Calculated properties

When a sheet of SnGeBi4Te8 (+3% uniaxial strain in its plane, at right angles to a shortest lattice vector, other dimensions held) is calculated with PET-MAD-S 1.6 (machine-learned potential), the E_strained − E_unstrained is 4.319 meV atom⁻¹ and the uniaxial stress as force per unit width (positive for tension) is 1.856 N/m.
When Mg4SeTe3 (P3m1) (+0.5% biaxial strain in the (0001) plane) is calculated with SevenNet-l3i5 (machine-learned potential), the E_strained − E_unstrained is 0.312 meV atom⁻¹ and the average in-plane stress (tensile positive) is 0.305 GPa.
When Bi2Sb2Se3Te3 (Pm) (-1.5% biaxial strain in the (001) plane, other dimensions held) is calculated with PET-MAD-S 1.6+D3(BJ) (machine-learned potential), the E_strained − E_unstrained is 3.736 meV atom⁻¹ and the average in-plane stress (tensile positive) is -1.342 GPa.
We ran PET-MAD-S 1.6 (machine-learned potential) on BiNaS2 (R-3m) (+1.6% biaxial strain in the (0001) plane) and found that its E_strained − E_unstrained is 3.500 meV atom⁻¹ and its average in-plane stress (tensile positive) is 1.433 GPa.
We ran CHGNet 0.3.0+D3(BJ) (machine-learned potential) on zinc-blende CuCl (F-43m) (+1.5% biaxial strain in the (110) plane) and found that its E_strained − E_unstrained is 2.063 meV atom⁻¹ and its average in-plane stress (tensile positive) is 0.922 GPa.
We ran r2SCAN on Al2GaInO6 (R3) (+2% uniaxial strain along [0001]) and found that its E_strained − E_unstrained is 3.741 meV atom⁻¹ and its longitudinal stress in uniaxial tension (+) or compression (−) is 6.160 GPa.
We ran rigid-ion Morse (force field) on GeSi3O8 (Cmmm) (+0.8% biaxial strain in the (001) plane) and found that its E_strained − E_unstrained is 1.438 meV atom⁻¹ and its average in-plane stress (tensile positive) is 3.253 GPa.
When SnZr2HfS8 (C2/m) (+1.5% biaxial strain in the (001) plane) is calculated with PBE, the E_strained − E_unstrained is 2.561 meV atom⁻¹ and the average in-plane stress (tensile positive) is 1.292 GPa.